Calculated properties

HSE06 on r2SCAN geometries run on a-InGaZnO4 (cooling rate 270 K/ps), O atom (bonded to 2 Ga and 1 Zn at 1.84 to 2.08 Å), defect-free, melt-quenched sample 6 (remark: such values missed their lab check; a learned potential made the glass; the sign means little, as η is near 1) finished: ¹⁷O C_Q = -4.14 MHz